Formula & Case & Functional & Remark & Result \\
\hline
gas-phase dissociation GeCl3(dmp) → GeCl2(dmp) + Cl & dmp: 3-dimethylaminopropyl & ωB97M-V//ωB97X-D3(BJ) & not checked against measurements & bond dissociation energy at 0 K 3.77 eV \\
the gas-phase dissociation MoO2Cl(NEt2) → MoO2Cl + NEt2 & - & ωB97M-V//ωB97X-D3(BJ) & not checked against measurements & bond dissociation energy at 0 K 3.55 eV \\
InGaZnO$_{4}$ in the amorphous state & O atom (bonded to 1 In, 1 Ga and 2 Zn; 3.21 Å from the defect) at interstitial H (charge +1; as a hydroxyl; nearest metals Ga at 2.4 Å, Ga at 2.5 Å, Zn at 2.7 Å, Ga at 3.0 Å and Ga at 3.1 Å) & LAK on r2SCAN geometries & such values missed their lab check; a learned potential made the glass & quadrupole coupling C_Q of ¹⁷O -2.94 MHz \\
bare Ru(0001) & bis(ethylcyclopentadienyl)ruthenium adsorbed on a full inhibitor layer of ethanol (bound by EtOH → C2H5O* + ½ H2; 5.7 per nm²), 1.57 nm² cell, gas at 10 Pa & transition-state theory on rev-vdW-DF2//r2SCAN+rVV10 & not checked against measurements; with estimated vibrations & log10 of the equilibrium fractional coverage by the intact molecule, ignoring reactions (250 °C) -9.9 \\
clean molybdenum (110) versus OH-terminated amorphous SiO$_{2}$ (4.1 OH/nm²) & initial uptake of MoCl5 after the inhibitor 1,3-dimethylimidazol-2-ylidene (100 Pa; a full layer wherever it stays), precursor at 10 Pa & transition-state theory on rev-vdW-DF2//r2SCAN+rVV10 (no better than guessing on published processes) & this method missed its lab check on sticking probabilities; first steps on ideal surfaces, not a film's selectivity; one patch of a glass that a learned potential made; the slab has a lower form; this approach missed its lab check on selectivity; uptake on Mo(110) may be too high; uptake on SiO2 may be too low & log10 of the uptake rate on Mo(110) over that on SiO2 (250 °C) 0.0; log10 of the uptake rate on Mo(110) over that on SiO2 (400 °C) 2.5 \\
hydrogenated amorphous silicon carbonitride (SiCN:H) with 39% H (modelled as Si36N22C28H54) & reaction Si-H + HCl → Si-Cl + H2 of one molecule with one Si-H bond, at one 1.5 Å bond picked for a low product, with the attacked Si bonded to 1 H, 1 N and 2 C, and the leaving H to 1 Si, at the transition state & r2SCAN+rVV10 & the glass is a bond-switching model & Bader charge of the attacked Si 2.78 e; Bader charge of the leaving H -0.28 e; Bader charge of the molecule's Cl -0.70 e; Bader charge of the transferred H 0.19 e \\
surface reaction SiIOCH(CH$_{2}$N(CH$_{3}$)$_{2}$)(CH$_{3}$)(ads) → SiOCH(CH$_{2}$N(CH$_{3}$)$_{2}$)(CH$_{3}$)(ads) + I(ads) on δ-Ni$_{2}$Si(100) (Ni termination, b < a < c setting) & - & rev-vdW-DF2 & not checked against measurements & reaction energy (each species adsorbed separately) -0.48 eV \\
boron–argon neutral-atom pair in isolation & lowest electronic state found, the interaction energy over the bare nuclei's repulsion & scalar-relativistic r2SCAN & not checked against measurements & screening function (1.3 Å apart) 0.00777; screening function (1.4 Å apart) 0.00567; screening function (1.5 Å apart) 0.00424; screening function (1.6 Å apart) 0.00325; screening function (1.8 Å apart) 0.00198; screening function (2 Å apart) 0.00121 \\